Computed values

HSE06 ΔSCF on r²SCAN+rVV10 geometries gives a surface Hf atom (bonded to 6 O, and to Cl of the adsorbate; 2.0 Å below the adsorbate-free surface's top heavy atom; one of 3 alike) beside the adsorbed product of the step O-H* + MoOCl4 → O-MoOCl3* + HCl on hydroxyl-covered monoclinic HfO₂(-111) with OH densities of 2.3 nm⁻² (terminal) and 2.3 nm⁻² (bridging) (adsorbed at an areal density of 0.76/nm²) (remark: its lab check passed, but had no case like this; the product may have lower forms; less sure for a transition metal in a compound) a ΔBE(Hf 4f7/2) vs. the substrate peak of 0.26 eV.